Simulation summary

Mn2GaAl (Pmmm) by r2SCAN meta-GGA → net moment 0.00 μB/atom
Al5Sb3Te3 (Pmm2) by r2SCAN+rVV10 shifted to the HSE06 gap → refractive index at 589 nm (along a) 3.21, refractive index at 589 nm (along b) 3.27, refractive index at 589 nm (along c) 3.27
cubic CoRuAl2 (Fm-3m, #225) by r2SCAN meta-GGA → energy of formation -0.64 eV/atom
Ba3GdRu2O9 (P63/mmc) by r2SCAN meta-GGA → log moment slope with log volume 0.10, hydrostatic bulk modulus 126 GPa
tetragonal La2Ir3CuSi4 (P-4m2, #115), recoil-free γ-ray resonance absorption by iridium-193 by r2SCAN meta-GGA → mean isomer shift against Ir metal 0.99 mm/s
tetragonal SrPd8Ga4 (I4/mmm, #139) by r2SCAN meta-GGA → unscreened plasma energy of free electrons 4.27 eV, least unscreened plasma energy over polarisations 4.14 eV, plasmonic quality −ε1/ε2 at 633 nm 0.35, sunlight absorbed by an opaque piece 36 %, daylight through a 10 nm film 28 %, width of hyperbolic range 0.00 eV
triclinic Ti4Ta2NbMo2 (P-1, #2) by r2SCAN meta-GGA → nearest neighbours (Ti–Mo) 2.68 Å, nearest neighbours (Ta–Mo) 2.69 Å, nearest neighbours (Ta–Nb) 2.80 Å
monoclinic YCuSnS3 (P2_1/m, #11) by HSE06 hybrid DFT → computed least direct gap 2.29 eV, computed band gap with spin-orbit coupling 2.05 eV, computed least direct gap with spin-orbit coupling 2.27 eV